DFT results

Ru diffusion along the coincidence interface of Cu(111) with β-Si3N4(0001), matched at 9:1 surface cells, rotated by 0°, Si3N4 strained by -0.3% and -0.3% | PBEsol (remark: the same calculation in r2SCAN missed its lab check; an idealized interface) | energy of Ru in the substitutional position above its ground-state configuration there 0.00 eV | energy difference between the substitutional Ru–vacancy pair on Cu sites and the most stable state of Ru there 0.79 eV | interstitial or interstitialcy Ru defect energy, with the most stable Ru state there as zero 0.45 eV